Simulation summary

Compound & Space group & System & Theory & Atomic volume [A^3/atom] \\
\hline
Al$_7$GaN$_8$ & Pmm2, No. 25 & uniaxial [001] strain of +1% & PET-MAD-S 1.6 (machine-learned potential) & 11 \\